crystal & symmetry & case & theory & result \\
\hline
Nd2MgAg2 & P4/mbm & - & r2SCAN & crystallographic density D$_{x}$ 6.69 g/cm3; formation energy with respect to competing phases 6 meV atom⁻¹; density of states at the Fermi energy 0.91 per eV per atom \\
Mg5CdS6 & C2/m & - & r2SCAN & shear modulus of elasticity 53 GPa; elastic modulus (E) 130 GPa \\
Hf$_{3}$N (hafnium nitride) & No. 166 & (10$\bar{1}$7) face & r2SCAN & surface formation energy 1.98 J/m² \\
Be$_{3}$Hg$_{2}$Si$_{5}$As$_{10}$ & No. 82 & - & HSE06 & HSE06 bulk modulus 78 GPa; modulus of rigidity from HSE06 51 GPa; Young's modulus E from the HSE06 hybrid functional 126 GPa \\